Simulation summary

rev-vdW-DF2 predicts that the band of the bend of CH bonded to two C and Ru (the 5th highest in wavenumber of 6 such; 2 modes per cell) at the reacting site after the step RuCp2 → Ru(C5H5)* + C5H5* on clean Ta(110) (A_cell = 1.2 nm²) (remark: not checked against measurements; the product may have lower forms) has an infrared intensity per cell for polarization perpendicular to the surface of 0.2 km/mol.

r2SCAN gives a suspended 0.42 nm diameter [110]-oriented nanowire of TaN (tantalum nitride) (#225) (Ta2N2 per period, 4 atoms in total) a fraction of bulk bonds broken in the ideal cut (bond cutoff 2.64 Å) of 50 % and a share of atoms with fewer nearest neighbours than in the bulk (ideal cut) of 100 %.